Simulation summary

r2SCAN+rVV10 predicts that a wurtzite-phase ZnO(0001) layer between two silver (111) contacts held at the same potential (ferroelectric: 8 cation layers, single domain, electrodes: FCC Ag strained to the ferroelectric, interfaces: abrupt) (remark: not checked against measurements) has a lower principal misfit strain in the electrode fitted to the film (+ tensile, − compressive) of -3.2 % and an upper principal value of the electrode's lattice-mismatch strain when fitted to the film (positive if stretched) of -3.2 %.
r2SCAN+rVV10 gives a wurtzite Al0.86B0.14N(0001) thin film sandwiched between MoSi2(110) electrodes under short-circuit conditions (8 cation planes thick, ordered alloy with zigzag chains of the rarer cation, tetragonal MoSi2 strained to fit the film, abrupt single-domain model) (remark: not checked against measurements) a lower principal misfit strain in the electrode fitted to the film (+ tensile, − compressive) of 2.3 % and an upper principal value of the electrode's lattice-mismatch strain when fitted to the film (positive if stretched) of 2.9 %.
r2SCAN+rVV10 predicts that a shorted capacitor of tetragonal (P4mm) PbZr0.5Ti0.5O3 (001) between Ru(0001) electrodes (11 cation planes thick, ending in (Zr,Ti)O2, ordered alloy, hcp Ru strained to fit the film, abrupt single-domain model) (remark: not checked against measurements) has a lower principal misfit strain in the electrode fitted to the film (+ tensile, − compressive) of -1.5 % and an upper principal value of the electrode's lattice-mismatch strain when fitted to the film (positive if stretched) of 2.4 %.
r2SCAN+rVV10 gives a shorted thin-film capacitor of wurtzite-structured Zn0.67Mg0.33O(0001) with Zr-terminated ZrN(111) as top and bottom electrodes (8 cation layers thick, ordered alloy with zigzag minority-cation chains, rock-salt ZrN strained to match the film, single domain) (remark: not checked against measurements) a lower principal misfit strain in the electrode fitted to the film (+ tensile, − compressive) of 0.0 % and an upper principal value of the electrode's lattice-mismatch strain when fitted to the film (positive if stretched) of 0.1 %.